{"compound": "Fe1 Ge1 Mn8", "space_group": "P4/nmm", "method": "r²SCAN", "energy of formation [eV/atom]": -0.03}
{"compound": "Au1 Cs1 O2", "space_group": "C2/c", "method": "r²SCAN", "net moment [μB/atom]": 0.00}
{"compound": "Rh1 Ta2 Tc1", "space_group": "Fm-3m", "method": "r²SCAN", "bulk modulus [GPa]": 255}
{"compound": "Li2 S4 Si1 Sr1", "space_group": "I-42m", "method": "r2SCANh", "energy of formation [eV/atom]": -1.60}
{"compound": "As2 Ba1 Rb2", "space_group": "R3m", "method": "HSE", "calculated band gap [eV]": 0.70}
{"compound": "Cl3 Fe1 O1 Pd1", "space_group": "P21/m", "system": "transition: Néel", "method": "r2SCAN+U+rVV10 fit to orders", "Curie-Weiss temperature by the fit to orders [K]": -537, "magnon bandwidth by the fit to orders [meV]": 49, "magnon speed by the fit to orders [km/s]": 23.2}
{"compound": "Mn2 Ni12 P7", "space_group": "P-6", "method": "r²SCAN", "volume [Å³/atom]": 11.6}
{"compound": "Ca3 Eu1 H2 N2", "space_group": "R-3m", "method": "r²SCAN", "density [g/cm³]": 3.81, "energy above competing phases [meV/atom]": 141, "cohesive energy [eV/atom]": 3.64, "states at Fermi level [per eV per atom]": 0.43}
{"compound": "Hg3O2F2", "space_group": "P-1", "method": "r2SCAN+D4", "energy of formation [eV/atom]": -0.92}
{"compound": "B2 Pr1 Rh2", "space_group": "Fddd", "method": "GGA-PBE", "density [g/cm³]": 8.13, "energy above competing phases [meV/atom]": -2, "states at Fermi level [per eV per atom]": 0.43}
{"compound": "Al1 F6 Li1 Rb2", "space_group": "Fm-3m", "method": "r2SCAN+rVV10", "net moment [μB/atom]": 0.00}
{"compound": "KCuS", "space_group": "Pnma", "method": "GGA-PBE", "volume [Å³/atom]": 30.4}